Calculated properties

At the PBEsol on HSE06 geometries level, the Nb–Zr complex (Nb_Hf–Zr_Hf) in monoclinic hafnium(IV) oxide (P2₁/c, No. 14) (charge 0, spin 1/2, about C1 symmetry, nucleus: O with 1 Nb at 2.00 Å and 2 Hf at 2.07 to 2.13 Å, 2.0 Å from the atom with the most spin) shows a ¹⁷O A_iso of 4.21 MHz, a ¹⁷O anisotropic hfi parameter (A∥ − a)/2 of -3.54 MHz and a Voronoi spin population of the atom of 0.031 electrons.

According to DD-PBE0 on HSE06 geometries, the Zn–H complex (Zn_Al–Hᵢ) in alpha-aluminum(III) oxide (charge +2, spin 1, about C1 symmetry, nucleus: O with 3 Al at 1.91 to 2.00 Å, with the most spin) has a ¹⁷O A_iso of -31.0 MHz, a ¹⁷O anisotropic hfi parameter (A∥ − a)/2 of -63.6 MHz, a ¹⁷O CQ of -13.5 MHz and a Voronoi spin population of the atom of 0.844 electrons.